Calculated properties

Crystal, Symmetry, Functional, E_f [eV/atom]
Ge3Rh2S3, #148, DFT (r2SCAN), -0.5
AgCl5Li4, #87, DFT (r2SCAN), -1.8